1. otherwise H-covered Si(110), band of the scissor of PH2 bonded to Si (one mode per cell) at the reacting site after the step PH3(g) → PH2* + H* (at two bonded surface atoms (bare Si and bare Si)), 1.3 nm² cell: GGA-PBEsol (remark: not checked against measurements; the product may have lower forms; rough, from few k-points) absolute IR intensity A per cell (E ∥ surface, both directions summed) 5.7 km/mol
2. amorphous SiO2 with 4.1 OH per nm², band of the antisymmetric deformation of CH3 bonded to Si (2 modes per cell) at the reacting site after the step O-H* + SiMe2(NMe2)2 → O-SiMe(NMe2)2* + CH4, 1.5 nm² cell: r2SCAN+rVV10 (remark: not checked against measurements; one small patch, and a learned potential made the glass; the product may have lower forms) infrared band strength per cell for out-of-plane polarisation 2.9 km/mol
3. β-Si3N4(0001) with 6.0 NH2 and 6.0 NH per nm², band of the antisymmetric C-H stretch of CH3 bonded to Si (4 modes per cell) at the reacting site after the step N-H* + SiMe3Cl → N-SiMe2Cl* + CH4, 1.5 nm² cell: r2SCAN+rVV10 (remark: not checked against measurements; the product may have lower forms) infrared band strength per cell for out-of-plane polarisation 8.1 km/mol